DFT results

With r²SCAN, we obtain for Ti incorporated on the vanadium sublattice (Ti_{V}) in Sr2V2O7 (strontium pyrovanadate) (C2/m) (substituted fraction x = 1/6) an energy of substitution of 1.30 eV.
Calculations on Sc substituting for La (next to 4 Ag, 6 La and 4 Zn) in La4AgZn3 (P4/mmm) (1 in 16) with LDA (remark: doubtful: it includes the strain energy of another functional's geometry) yield an energy of substitution of -0.03 eV.